Formula & Symmetry & Case & Functional & Remark & Result & experiment \\
\hline
2H-SiC & - & hexagonal wurtzite as starting point & HSE06@PBE & - & calculated lowest direct band-gap energy E_dir 5.071 eV & SiC (3C, F-43m): smallest direct gap = 6.0 eV (298 K) \\
cubic GeS & Fm-3m, No. 225 & - & PET-OMat-S (machine-learned potential) & - & arithmetic mean of the Voigt and Reuss shear moduli 37.45 GPa; Young's modulus (Voigt–Reuss–Hill average) 93.93 GPa; elastic stiffness coefficient c11 160.1 GPa; elastic stiffness coefficient c12 15.48 GPa; elastic stiffness coefficient c44 23.31 GPa; ν_VRH 0.254 & - \\
monoclinic ordered Mn2Ga0.5Al0.5B2 & C2/m, No. 12 & - & WC & doubtful: it includes the strain energy of another functional's geometry & ΔHf -0.41 eV atom⁻¹ & - \\
K3Ru2OBr10 & I4/mmm & - & DFT-PBE & - & average volume per atom 31.8 A^3/atom & - \\